First-principles data

HSE06 gives Co on Si's site in zinc-blende SiGe (F-43m) (an ordered alloy, charge -1, spin 1, about Cs symmetry, nucleus: Ge with 3 Si at 2.39 to 2.41 Å and 1 Co at 2.41 Å, 2.41 Å from the atom with the most spin) (remark: rough, as it's sensitive to the k-mesh; the isotropic part lacks core polarization) a principal ⁷³Ge hyperfine value (smallest in size) of 14.6 MHz, a principal ⁷³Ge hyperfine value (middle in size) of 14.9 MHz and a principal ⁷³Ge hyperfine value (largest in size) of 33.1 MHz. HSE06 predicts that the complex formed by a substitutional In impurity and a monovacancy (In_Ge–V_Ge) in diamond-cubic Ge (Fd-3m, no. 227) (at the measured lattice, charge 0, spin 1/2, about C2h symmetry, nucleus: Ge with 4 Ge at 2.45 to 2.48 Å, 4.16 Å from the atom with the most spin, mean of 2 alike) (remark: probably depends on the cell's size; sensitive to the k-mesh; rough, as it's sensitive to the k-mesh; the isotropic part lacks core polarization) has a principal ⁷³Ge hyperfine value (smallest in size) of -11.2 MHz, a principal ⁷³Ge hyperfine value (middle in size) of -11.3 MHz and a principal ⁷³Ge hyperfine value (largest in size) of -13.7 MHz. HSE06 predicts that the complex formed by a substitutional C impurity at the O site and a substitutional Ge impurity at the Al site (C_O–Ge_Al) in alpha-Al2O3 (R-3c, no. 167) (charge +1, spin 1, about C1 symmetry, nucleus: Ge with 1 C at 1.86 Å and 5 O at 1.86 to 2.03 Å, part of the defect, 1.86 Å from the atom with the most spin) (remark: the isotropic part lacks core polarization) has a principal ⁷³Ge hyperfine value (smallest in size) of 20.6 MHz, a principal ⁷³Ge hyperfine value (middle in size) of 21.0 MHz and a principal ⁷³Ge hyperfine value (largest in size) of 22.2 MHz.